PBEsol run on ZnCs2O2 (I4/mmm, No. 139) finished: bulk modulus = 26 GPa